Computed values

formula & symmetry & system & theory & remark & result \\
\hline
α-oxygen & - & at 4.5 GPa & r2SCAN+D3(BJ) & - & maximum local spin moment 0.832 Bohr magnetons \\
pyrite-type cadmium peroxide & - & -2.4% (110) biaxial strain & r2SCANh+SOC & - & volume per atom 12 Å^3/atom \\
ZrMoN2 & P-6m2 & - & DFT-LDA & - & lowest optical phonon frequency at Γ (imaginary shown as negative) 140.6 1/cm \\
Cd$_3$Sn$_3$BiAs$_2$Sb$_3$ & Cm & - & PET-OMAD-S (machine-learned potential) & - & heat of formation 0.0 eV per atom \\
Sc$_2$LaSi$_6$ & P6/mmm & - & r²SCAN & - & volume per atom 19 Å^3/atom \\
SrAuGe$_3$ & I4mm & - & SevenNet-0 (machine-learned potential) & - & shear modulus (VRH average) 8.31 GPa; Hill-averaged Young's modulus 23.86 GPa; single-crystal elastic constant C11 69.28 GPa; single-crystal elastic constant C12 59.81 GPa; single-crystal elastic constant C13 57.01 GPa; single-crystal elastic constant C33 74.69 GPa \\
CrVO4-type indium vanadate & - & - & r²SCAN & - & maximum distance from O to its first-shell neighbors 1.773 angstrom \\
TiRu$_5$Al$_4$ & P4/mmm & - & vdW-DF3-opt2 & - & electronic density of states near the Fermi level (within about 0.2 eV) 0.763 states/eV per atom \\
ZrCu$_2$Ga$_2$ & I4/mmm & - & r²SCAN & - & density 7.729 g/cm^3; average nearest-neighbor distance 2.493 angstrom; cell parameter a 3.862 angstrom; cell length c 10.31 angstrom; average nearest-neighbor distance at the 5-coordinate Ga site 2.378 angstrom \\
YHfAg & P2$_1$/m & - & r²SCAN & - & theoretical band gap 0.0 eV \\
Pb$_2$Hg$_2$Se$_3$Te & R3m & - & PBEsol+D3 & without LO-TO splitting & highest Γ-point phonon frequency 183 1/cm \\
Ga$_2$AlPSb$_2$ & Imm2 & - & WC & - & volume per atom 26 Å^3/atom \\